alpha-PbO2-type GeO2 in Pbcn, (100) surface, 8.8 Å film by revPBE => conduction band minimum below the vacuum level 6.53 eV
KCuS2 in Cmcm, (100) surface, 10.8 Å film by DFT-PBEsol => conduction band minimum below the vacuum level 4.28 eV
4H-S2Sn in P63mc, no. 186, ultrathin sheet, 3-layer-thick film by DFT (LDA) (remark: doubtful) => conduction band minimum below the vacuum level 5.56 eV; vs measured: S2Sn (P-3m1): electron affinity = 4.16 eV (single crystal, 300 K, slight surface contamination, possible band bending, XPS and IPES)
wurtzite AsIn(10-10), 11.2 Å thick film by PBEsol+D3 => conduction band minimum below the vacuum level 4.13 eV; vs measured: AsIn (zincblende, F-43m): electron affinity = 4.9 eV (298 K)
Al6P2As3Sb in Cm, (010) surface, 12.1 Å film by PW91 => conduction band minimum below the vacuum level 3.76 eV
ThSiO4 in I41/amd, (110) surface, 10.1 Å film by DFT (LDA) => conduction band minimum below the vacuum level 3.19 eV
Cl2HfN2Sn, ultrathin sheet by DFT-PBE => conduction band minimum below the vacuum level 5.96 eV
Cd4MgSTe4(010) in Cm, no. 8, 6.9 Å thick film by DFT-r2SCAN => conduction band minimum below the vacuum level 3.58 eV